Computed values

Compound & Case & Theory & Remark & Activation energy in the easiest direction minus the bulk's [eV] & Activation energy in the easiest direction minus the bulk's, plus the segregation energy [eV] \\
\hline
Ru migration along the N-terminated Rh(111)/TiN(111) coincidence interface & lattices matched 16:13 by surface cells, in-plane rotation 13.9°, TiN lattice strained to fit by -0.4% and -0.4% & RPBE & the same calculation in r2SCAN missed its lab check; an idealized interface; not relaxed in its magnetic state & -1.58 & -1.67 \\
Mg transport along the (10$\bar{1}$2)/[1$\bar{2}$10] symmetric tilt grain boundary in hexagonal close-packed Ru & - & DFT-r2SCAN & this method missed its lab check; may depend on the cell's width & -1.19 & -1.78 \\